1. Rb2Ag3PaBr12 (R-3m): r2SCAN+rVV10 states at the Fermi level per eV per atom of its element (Ag 4d) 0.10, states at the Fermi level per eV per atom of its element (Pa 6d) 0.002, states at the Fermi level per eV per atom of its element (Pa 5f) 0.011, states at the Fermi level per eV per atom of its element (Br 4p) 0.058
2. Ca2Au3Ga4Al (#115): DFT (r2SCAN) states at the Fermi level per eV per atom of its element (Ca 3d) 0.35, states at the Fermi level per eV per atom of its element (Au 5d) 0.11, states at the Fermi level per eV per atom of its element (Ga 4s) 0.046, states at the Fermi level per eV per atom of its element (Ga 4p) 0.50, states at the Fermi level per eV per atom of its element (Al 3p) 0.25
3. Ca3Mg4In4 (Immm): DFT (r2SCAN) states at the Fermi level per eV per atom of its element (Ca 3d) 0.47, states at the Fermi level per eV per atom of its element (In 5s) 0.020, states at the Fermi level per eV per atom of its element (In 5p) 0.85
4. LaHf5 (P-62m): DFT (r2SCAN) states at the Fermi level per eV per atom of its element (La 5d) 0.48, states at the Fermi level per eV per atom of its element (La 4f) 0.12, states at the Fermi level per eV per atom of its element (Hf 5d) 0.79
5. SrAgBi2 (P4/nmm): r2SCAN+rVV10 states at the Fermi level per eV per atom of its element (Sr 4d) 0.38, states at the Fermi level per eV per atom of its element (Ag 4d) 0.11, states at the Fermi level per eV per atom of its element (Bi 6s) 0.022, states at the Fermi level per eV per atom of its element (Bi 6p) 0.77
6. W2MnB2 (P4/mbm): DFT (r2SCAN) states at the Fermi level per eV per atom of its element (W 5d) 0.44, states at the Fermi level per eV per atom of its element (Mn 3d) 0.57, states at the Fermi level per eV per atom of its element (B 2p) 0.055
7. BaRhIn (#198): DFT (r2SCAN) states at the Fermi level per eV per atom of its element (Ba 5d) 0.36, states at the Fermi level per eV per atom of its element (Rh 4d) 0.42, states at the Fermi level per eV per atom of its element (In 5s) 0.072, states at the Fermi level per eV per atom of its element (In 5p) 0.58
8. CaTa6Sn6 (#191): DFT (r2SCAN) states at the Fermi level per eV per atom of its element (Ca 3d) 0.24, states at the Fermi level per eV per atom of its element (Ta 5d) 0.57, states at the Fermi level per eV per atom of its element (Sn 5s) 0.018, states at the Fermi level per eV per atom of its element (Sn 5p) 0.17